Calculated properties

BSb, 2D sheet / PET-MAD-S 1.6+D3(BJ) (machine-learned potential) / mean in-plane Young's modulus of the sheet: 93.38 N/m
InPbI3 (space group Cmcm) / PET-MAD-S 1.6 (machine-learned potential) / volume: 41.6 Å³/atom
W5N6 (space group P63/mcm), on the lattice of Ta5N6 / DFT (PBE) / mean distance to the nearest neighbour: 2.151 Å / mean distance from the W site to its 6 nearest neighbours: 2.167 Å
Cu₂CoSiS₄ (space group I4̄2m, no. 121), +1.6% equibiaxial strain in (001) / optB88-vdW / net moment: 0.00 μB/atom
Si₂CGe (space group P4̄m2, no. 115), +2% biaxial strain in (001), no Poisson relaxation / PET-OMat-S (machine-learned potential) / energy relative to the unstrained cell: 8.437 meV/atom / mean in-plane stress, positive in tension: 4.278 GPa
RbCr11O17 (space group R3m) / PBE+U / volume: 13.0 Å³/atom
ordered MgSe₀.₂Te₀.₈ (space group R3m, no. 160) / MACE-MPA-0 (machine-learned potential) / bulk modulus: 39 GPa
Cs₂PbSnI₆ (space group P4/m, no. 83) / PET-OMAD-S (machine-learned potential) / volume: 45.9 Å³/atom
ordered Hf₀.₂₅Ti₀.₇₅O₂ (space group Cm, no. 8), +3.6% equibiaxial strain in (001) / DFT (PBEsol) / hole mass (harmonic mean over directions): 1.410 m_e / mean in-plane stress, positive in tension: 8.764 GPa
Nb₂C (space group P3̄m1, no. 164), -0.75% [112̄0] uniaxial strain / PET-OMAD-S (machine-learned potential) / energy relative to the unstrained cell: 0.762 meV/atom / uniaxial stress, positive in tension: -2.103 GPa
K₂NiF₆ (space group Fm3̄m, no. 225), at the lattice parameters of Rb₂NiF₆ / DFT (PBE) / static permittivity: 10.9
ordered In₀.₂₅Sc₀.₅Al₀.₂₅N (space group P3m1, no. 156) / DFT (PBE) / volume: 13.9 Å³/atom